{"formula": "collapsed tetragonal calcium iron arsenide", "xc": "PBE", "density of states within about 0.2 eV of the Fermi level [states/eV per atom]": 0.484}
{"formula": "rhombohedral AgAuCd2Sb2", "sg": "R3m", "xc": "PBE", "density of states within about 0.2 eV of the Fermi level [states/eV per atom]": 0.301}
{"formula": "hexagonal IrMn3", "sg": "P63/mmc", "xc": "r2SCAN+rVV10", "density of states within about 0.2 eV of the Fermi level [states/eV per atom]": 1.029}
{"formula": "AuPd", "case": "(110)-oriented film, film thickness ~10 Å, {100}-oriented with respect to the parent cubic axes, Pt in place of the outermost Au", "xc": "PBE", "density of states within about 0.2 eV of the Fermi level [states/eV per atom]": 1.435}
{"formula": "hexagonal MoN (molybdenum mononitride)", "sg": "P63/mmc", "case": "(11-20) slab, t_film = 7.1 Å", "xc": "vdW-DF-cx", "density of states within about 0.2 eV of the Fermi level [states/eV per atom]": 0.607}
{"formula": "hexagonal BaSn5(11-20) surface", "sg": "P6/mmm", "case": "t_film = 10.7 Å", "xc": "LDA", "remark": "doubtful", "density of states within about 0.2 eV of the Fermi level [states/eV per atom]": 0.425}
{"formula": "hcp Co", "sg": "P63/mmc", "case": "(0001) surface, 11.9 Å film", "xc": "PBEsol", "density of states within about 0.2 eV of the Fermi level [states/eV per atom]": 0.862, "spin polarisation near the Fermi level [%]": -63.93, "largest spin moment on one atom [μB]": 1.691}
{"formula": "trigonal N3NbTi2", "sg": "P-3m1", "xc": "LDA", "density of states within about 0.2 eV of the Fermi level [states/eV per atom]": 0.428}
{"formula": "tetragonal Al3CoTi2(110) surface", "sg": "P4mm", "case": "t_film = 8.2 Å", "xc": "RPBE", "density of states within about 0.2 eV of the Fermi level [states/eV per atom]": 0.889}
{"formula": "NiTe (nickel monotelluride)", "case": "(10-10)-oriented film, about 10 Å thick, with sulfur in place of the outermost tellurium", "xc": "LDA", "density of states within about 0.2 eV of the Fermi level [states/eV per atom]": 0.653}
{"formula": "hexagonal molybdenum monophosphide(11-20) surface", "case": "t_film = 6.4 Å", "xc": "r2SCAN", "density of states within about 0.2 eV of the Fermi level [states/eV per atom]": 0.682}
{"formula": "delta′-NbN", "sg": "P63/mmc", "case": "(11-20) surface, 6.0 Å film", "xc": "r2SCAN+D3(BJ)", "density of states within about 0.2 eV of the Fermi level [states/eV per atom]": 0.552}
{"formula": "TiCrC2", "sg": "R-3m", "case": "(11-20) surface, 4.4 Å film", "xc": "PBEsol", "density of states within about 0.2 eV of the Fermi level [states/eV per atom]": 0.598}
{"formula": "orthorhombic MoNb(100) surface", "sg": "Cmmm", "case": "t_film = 12.9 Å", "xc": "WC", "remark": "doubtful", "density of states within about 0.2 eV of the Fermi level [states/eV per atom]": 0.995}
{"formula": "CoNiSi2", "sg": "Pmn21", "case": "(010) surface, 15.4 Å film", "xc": "PBEsol", "density of states within about 0.2 eV of the Fermi level [states/eV per atom]": 0.548}
{"formula": "rutile vanadium(IV) oxide(001) surface", "sg": "P42/mnm", "case": "t_film = 5.6 Å", "xc": "WC", "density of states within about 0.2 eV of the Fermi level [states/eV per atom]": 0.467, "spin polarisation near the Fermi level [%]": 99.21, "largest spin moment on one atom [μB]": 1.095}
{"formula": "cubic GeNiSi(110) surface", "sg": "F-43m", "case": "t_film = 7.8 Å", "xc": "PBE", "density of states within about 0.2 eV of the Fermi level [states/eV per atom]": 0.282}
{"formula": "BeTiB", "sg": "P-6m2", "case": "(11-20) surface, 8.2 Å film", "xc": "PBEsol", "density of states within about 0.2 eV of the Fermi level [states/eV per atom]": 0.570}
{"formula": "TiNbGe4", "sg": "F222", "case": "(110) surface, 6.5 Å film", "xc": "PBEsol", "density of states within about 0.2 eV of the Fermi level [states/eV per atom]": 0.553}
{"formula": "monoclinic CN3Zr4(010) surface", "sg": "C2/m", "case": "t_film = 8.1 Å", "xc": "PBEsol", "density of states within about 0.2 eV of the Fermi level [states/eV per atom]": 0.407}
{"formula": "cubic AuCoCuIn", "sg": "F-43m", "xc": "LDA", "density of states within about 0.2 eV of the Fermi level [states/eV per atom]": 0.706, "mean Fermi velocity [10⁵ m/s]": 4.429}
{"formula": "Na3Sn", "case": "(100)-oriented film, about 10 Å thick, with lanthanum in place of the outermost sodium", "xc": "PBEsol", "density of states within about 0.2 eV of the Fermi level [states/eV per atom]": 0.950}
{"formula": "trigonal CNNbTi(11-20) surface", "sg": "P3m1", "case": "t_film = 5.9 Å", "xc": "vdW-DF-cx", "density of states within about 0.2 eV of the Fermi level [states/eV per atom]": 0.509}
{"formula": "orthorhombic NiPdSi2(100) surface", "sg": "Pmn21", "case": "t_film = 6.8 Å", "xc": "LDA", "density of states within about 0.2 eV of the Fermi level [states/eV per atom]": 0.418}
{"formula": "hexagonal Cu2InSb(11-20) surface", "sg": "P-6m2", "case": "t_film = 8.4 Å", "xc": "PBE", "density of states within about 0.2 eV of the Fermi level [states/eV per atom]": 0.531}
{"formula": "tetragonal CN2Ti3(001) surface", "sg": "I4/mmm", "case": "t_film = 19.1 Å", "xc": "PBEsol", "density of states within about 0.2 eV of the Fermi level [states/eV per atom]": 0.345}
{"formula": "WGeSi", "sg": "I4mm", "case": "(100) surface, 6.5 Å film", "xc": "PBE", "density of states within about 0.2 eV of the Fermi level [states/eV per atom]": 0.739}
{"formula": "hexagonal AgAu2Sn(11-20) surface", "sg": "P-6m2", "case": "t_film = 4.2 Å", "xc": "optB88-vdW", "density of states within about 0.2 eV of the Fermi level [states/eV per atom]": 0.480}
{"formula": "hexagonal close-packed elemental rhodium", "xc": "PBE", "density of states within about 0.2 eV of the Fermi level [states/eV per atom]": 1.742}
{"formula": "tetragonal As2BaCu2(101) surface", "sg": "I4/mmm", "case": "t_film = 7.9 Å", "xc": "PBEsol", "density of states within about 0.2 eV of the Fermi level [states/eV per atom]": 0.463}
{"formula": "rhombohedral C2TaY(11-20) surface", "sg": "R-3m", "case": "t_film = 9.7 Å", "xc": "LDA", "density of states within about 0.2 eV of the Fermi level [states/eV per atom]": 0.273}
{"formula": "MnFe2CoNi2", "sg": "P2/m", "xc": "PBE", "density of states within about 0.2 eV of the Fermi level [states/eV per atom]": 0.698, "spin polarisation near the Fermi level [%]": -43.98, "largest spin moment on one atom [μB]": 3.204}